{"compound": "hafnium tin oxide (HfSnO4)", "space_group": "#65", "method": "r²SCAN+rVV10", "bulk modulus [GPa]": 221}
{"compound": "potassium tin selenide (K4Sn3Se8)", "space_group": "#68", "method": "HSE", "theoretical band gap [eV]": 2.4}